Simulation summary

When a Cl<sub>Se</sub> center (site 1 of 2) in Y<sub>4</sub>ZnSe<sub>3</sub> in I4/mmm (1/12 substitution) is calculated with DFT (r2SCAN), the energy of substitution is 0.73 eV. We ran DFT (r2SCAN) on a HfFeGe(001) slab in I4/mmm (6.6-Å-thick slab) and found that its net magnetic moment μ is 0.80 μB/atom. We ran HSEsol on a (001)-cut slab of Ir<sub>2</sub>RhAl<sub>8</sub> (thickness ≈ 11 Å, indices referred to the ordered cell, Pt substituted for the outermost Al) and found that its theoretical band gap is 0.00 eV. When PtCu<sub>2</sub>Al in C2/m is calculated with DFT-LDA, the DOS near E<sub>F</sub> (about ±0.2 eV) is 0.293 states/eV per atom and the mean carrier speed at the Fermi energy is 8.447 10⁵ m/s. When SrSn<sub>2</sub>Te<sub>3</sub> in C2/m is calculated with DFT-LDA, the formation energy is -0.75 eV per atom. We ran optB88-vdW on Sc3Pd2Al4 in P-6 (remark: doubtful: it includes the strain energy of another functional's geometry) and found that its formation energy is -0.78 eV per atom. When an ordered PbS<sub>0.5</sub>Se<sub>0.5</sub>(001) slab in P4/nmm (12.3-Å-thick slab) is calculated with hybrid DFT (HSE06), the surface energy γ is 0.12 J m-2. When Mo on the W site (Mo_W) in double perovskite WMnCa2O6 (on 1 of 4 sublattice sites) is calculated with PBE0-1/3 (remark: not the ground state), the theoretical widest band gap in the vicinity of the Fermi level is 3.885 eV, the theoretical energy gap between occupied and unoccupied states is 3.885 eV, the total spin magnetic moment of the cell is 20 μB and the largest single-site spin moment (m<sub>max</sub>) is 4.430 μB.